First-principles data

Si2N2O (Cmc2_1), manganese substitutional on silicon (Mn(Si)), charge -2, spin 5/2, about C1 symmetry, nucleus: Si with 1 O at 1.64 Å and 3 N at 1.65 to 1.75 Å, 3.07 Å from the atom with the most spin
functional: HSE
net spin on the atom (in its Voronoi cell): 0.012 electrons
net s spin on the atom (in its PAW sphere): 0.002 electrons
net p spin on the atom (in its PAW sphere): 0.003 electrons
net d spin on the atom (in its PAW sphere): 0.003 electrons

amorphous In-Ga-O with In:Ga = 1:5, H atom (neighbours Ga at 1.58 Å (which has 4 O); nearest O at 2.46 and 2.54 Å) at an O vacancy holding one H (charge 0; as H on metal; the missing O was bonded to 3 Ga; nearest metals Ga at 1.8 Å, Ga at 2.1 Å, Ga at 2.1 Å, In at 3.2 Å and Ga at 3.4 Å)
functional: HSE06 on r2SCAN geometries
remark: a learned potential made the glass; it may ionize in a larger cell; this form is never the stable one in HSE06
net s spin on the atom (in its PAW sphere): 0.016 electrons

F-terminated rutile GeO2(110) (terminal fluorine 5.6 nm⁻², bridging fluorine 5.6 nm⁻²) with HF then adsorbed at a coverage of 1.9 nm⁻², 1.07 nm² cell
functional: rev-vdW-DF2//r2SCAN+rVV10
remark: sensitive to the slab's thickness
shift of the vacuum level from the unmodified surface (against the potential deep in the slab): 0.27 eV

HfO2(-111) (monoclinic, hydroxylated, terminal OH 2.3/nm², bridging OH 2.3/nm²), band of the bend of OH bonded to Al and Hf (mixed with the Al-C stretch of CH3 bonded to Al and Hf; the lower in wavenumber of 2 such; one mode per cell) at the reacting site after the step O-H* + AlMe3 → O-AlMe2* + CH4, 1.3 nm² cell
functional: r2SCAN+rVV10
remark: the product may have lower forms
share of the named motion in the band: 55 %

gas-phase dissociative ionization e⁻ + SnMe3(SMe) → SnMe3 + SMe⁺ (rearranged) + 2 e⁻
functional: r2SCAN-D4//ωB97X-D3(BJ)
remark: not checked against measurements
thermochemical threshold energy at 0 K: 10.92 eV

the gas-phase dissociative ionization e⁻ + LaCl2(NMe2) → LaCl2 + NMe2⁺ (rearranged) + 2 e⁻
functional: ωB97M-V//ωB97X-D3(BJ)
remark: not checked against measurements
thermochemical threshold energy at 0 K: 9.54 eV

cubic BAs (F-43m), interstitial iron (Fe(i)), charge +1, 3 unpaired electrons
functional: r²SCAN
remark: rough, as its electronic state depends on the k-points
distance from Fe to B (the 3 nearest B): 2.11 Å
stretching force constant between Fe and B (the 3 nearest B): 4.2 eV/Å²
distance from Fe to B (the 4th nearest B): 2.15 Å
stretching force constant between Fe and B (the 4th nearest B): 5.0 eV/Å²
distance from Fe to As (the 3 nearest As): 2.46 Å
stretching force constant between Fe and As (the 3 nearest As): 4.3 eV/Å²

4H-SiC, chlorine–scandium defect pair (Cl(C)–Sc(Si)), 4H polytype, charge -2, C1 symmetry, atom: the defect's Cl, with 3 Si and 1 Sc as neighbours
functional: r²SCAN
single-atom (Einstein) wavenumber (stiffest axis, with all other atoms held): 367 cm-1
single-atom (Einstein) wavenumber (middle axis, with all other atoms held): 307 cm-1
single-atom (Einstein) wavenumber (softest axis, with all other atoms held): 235 cm-1

polar o-phase (Pca21) Hf0.5Zr0.5O2 (111) layer between two grounded Pt (111) contacts, 6 cation planes thick, ordered alloy, fcc Pt strained to fit the film, abrupt single-domain model, polarization counted from cubic fluorite, with W in place of all the outermost cations and 1 O added for each outermost cation at its top interface
functional: TASK on r2SCAN+rVV10 geometries
remark: not checked against measurements; an electrode reconstructed; sensitive to spin; such voltages were far off in lab checks, mostly with the wrong sign
built-in voltage (top electron barrier minus bottom, at zero displacement field): -0.38 V

Co (P6_3/mmc), B atoms randomly occupying interstitial sites, 6.2 per 100 lattice sites, begun with parallel moments, atoms at rest, averaged over directions
functional: r2SCAN + Kubo-Greenwood on PBEsol geometries
remark: not checked against measurements; functionals differ widely on it; many defects may have changed form on relaxing; not fully relaxed; this functional tends to overestimate metals' moments
residual resistivity of one spin channel alone (spin parallel to the starting moments): 46 μΩ cm
residual resistivity of one spin channel alone (spin antiparallel to the starting moments): 140 μΩ cm

aqueous oxidation of the Ge-Ge bond of GeH2-Ge on an edge of a ten-atom cage cut from germanium and capped with H, as on a (100) face (a cluster model of germanium) by H2O2, 3 further explicit waters, etchant at 1 mol/L, one-step oxidation
functional: LC-ωPBE-D3(BJ)/SMD//B3LYP-D4
remark: this method missed its lab check
Gibbs energy of the reactant complex relative to the separated reactants (25 °C): 21.2 kJ/mol
Gibbs energy of the transition state relative to the separated reactants (2 Ge-O bonds form, Ge-Ge breaks, O-O breaks and H transfer, 25 °C): 203.7 kJ/mol
Gibbs energy of the product complex relative to the separated reactants (25 °C): -313.4 kJ/mol

unsupported (101) nanosheet comprising 6 cationic layers of t-HfO2 (P42/nmc), indexed on a 3.6 × 3.6 × 5.2 Å cell, with 2 H2O taken up on each face, doped with 1 La for Hf and 1 interstitial H per 45 Å² cell, dopants in the middle layers
functional: PBEsol on r2SCAN+rVV10 geometries
remark: not checked against measurements
solution energy (taking up hexagonal La2O3 and H2O and giving off monoclinic HfO2): -0.030 eV per La

amorphous In-Zn-O with In:Zn = 1:1, In atom (bonded to 5 O; to 6 O without the defect; 2.68 Å from the defect) at an O vacancy (charge +2; the missing O was bonded to 4 In; nearest metals In at 1.7 Å, In at 2.5 Å, In at 2.7 Å, In at 2.7 Å and Zn at 3.5 Å)
functional: r²SCAN
remark: not checked against measurements; a learned potential made the glass; the structure isn't a minimum in HSE06; without the cell's charged background, about 0.2 eV higher per unit of positive charge; with the core hole its sign may differ
initial-state In 1s binding-energy shift (relative to its element's mean in the defect-free film): 0.46 eV
initial-state In 1s binding-energy shift (relative to the same atom without the defect): 0.37 eV

amorphous Ga-Zn oxide (Ga:Zn = 1:1), O atom (bonded to 1 Ga and 3 Zn; 3.01 Å from the defect) at interstitial H (charge +1; as a hydroxyl; nearest metals Ga at 2.4 Å, Zn at 2.7 Å, Ga at 2.8 Å, Zn at 2.8 Å and Ga at 3.4 Å)
functional: r²SCAN
remark: not checked against measurements; a learned potential made the glass; without the cell's charged background, about 0.2 eV higher per unit of positive charge; with the core hole its sign may differ
initial-state O 1s binding-energy shift (relative to its element's mean in the defect-free film): 0.83 eV
initial-state O 1s binding-energy shift (relative to the same atom without the defect): 0.63 eV

monoclinic P21/c ZrO2 with 12.5% cation-site Al doping and 3.12% of O sites vacant for charge compensation, clamped to the polar phase's (111) plane at +2% biaxial strain, in its own lowest orientation, one quasi-random Zr28Al4O62 cell
functional: DFT-LDA
remark: not checked against measurements
shortest edge of the pseudocubic cell: 4.875 Å
middle edge of the pseudocubic cell: 5.048 Å
longest edge of the pseudocubic cell: 5.289 Å

gaseous GaMe3(OMe2), name: (dimethyl ether)trimethylgallium
functional: binary-encounter-Bethe (BEB) theory on G0W0 levels//ωB97X-D3(BJ)
remark: this method missed its lab check
peak total electron-impact ionization cross section: 21.3 Å²

gas-phase oxidative addition of HBr to Pt(CH2CHCH2)2 to form PtH(CH2CHCH2)2Br
functional: PW6B95-D3(BJ)//ωB97X-D3(BJ)
remark: the same calculation in ωB97M-V missed its lab check on transition metals' reaction enthalpies; the path may end in a higher isomer of the product
reaction enthalpy at 298 K: -5.1 kJ/mol

ZrHfO4 (Pc), tungsten–oxygen defect pair (W(Hf)–O(i)), polar orthorhombic phase, Hf and Zr in alternate (001) planes, charge -2, spin 1, about C1 symmetry, nucleus: O with 3 Zr at 2.07 to 2.87 Å, 1 Hf at 2.08 Å and 2 O at 2.29 to 2.37 Å, part of the defect, 3.17 Å from the atom with the most spin
functional: r2SCAN on HSE06 geometries
remark: in a test radical the isotropic part was over 25% off the all-electron value
isotropic ¹⁷O hyperfine coupling a: 0.06 MHz
axial ¹⁷O hyperfine coupling b (A∥ = a + 2b): -0.25 MHz

α-cristobalite SiO2(101) with 4.9 single silanols per nm², etch step (*NH)SiF3 + HF(g) → *NH2 + SiF4(g) (HF breaking the last Si-N back bond), 1.63 nm² cell
functional: r2SCAN+rVV10
remark: the reference surface relaxed to a lower form; the saddle covers only part of the step; charges from the smooth valence density
Bader charge of the reacting N atom at the transition state: -1.86 e
Bader charge of the reacting Si atom at the transition state: 3.24 e
Bader charge of the reacting F atom at the transition state: -0.77 e
Bader charge of the reacting H atom at the transition state: 0.62 e

gaseous Mo(OSi(OSiH3)3)(CH3)Cl4
functional: ωB97X-D3(BJ)
dipole moment: 3.14 D

solid In2(C8H5F3NO)2(OtBu)4 (C8H5F3NO has SMILES [O-]C(=Cc1ccccn1)C(F)(F)F), molecular crystal, space group P21/c, 4 formula units per primitive cell, hypothetical packing copied from the Al analogue
functional: rev-vdW-DF2
remark: this method missed its lab check on differences between like compounds; this functional's sublimation energies depend on the pseudopotentials
static sublimation energy (no vibrations): 168.6 kJ/mol
sublimation enthalpy at 298 K (estimated as the static energy minus 2RT): 163.7 kJ/mol
energy to separate the crystal into unrelaxed molecules: 180.2 kJ/mol
energy change of a free molecule on relaxing from its shape in the crystal: -11.6 kJ/mol

reaction Ru(acac)2(CO)2* → Ru(acac)(CO)2* + acac* on Ru/Si-terminated CsCl-type RuSi(110), acac: acetylacetonate
functional: RPBE//rev-vdW-DF2
remark: this method puts whole depositions too far uphill
reaction energy (each species adsorbed separately): -1.36 eV

Ru(0001), with a quarter layer of O in hcp hollows (2×2), C atom (in a molecule with no bond to the surface; bonded to 3 H and O) of intact adsorbed SiMe3(OMe), coverage 0.99 per nm²
functional: PBEsol ΔSCF on r2SCAN+rVV10 geometries
remark: not checked against measurements
core-level C 1s binding-energy shift (relative to C bonded to 3 H and O in gaseous SiMe3(OMe), after adding the adsorbate-free surface's work function): -0.82 eV

SiH3N(CH3)2 adsorbed on Si-terminated PtSi(011) (axes b < a < c) precovered with 17.7 Pt per nm², 1.58 nm² cell
functional: optB88-vdW//rev-vdW-DF2
remark: the same calculation in rev-vdW-DF2 missed its lab check on clean surfaces; an adsorbed state may be short-lived; it may split as it lands
adsorption energy (negative if bound): -1.34 eV
change in adsorption energy from the clean surface (positive if weaker): 0.08 eV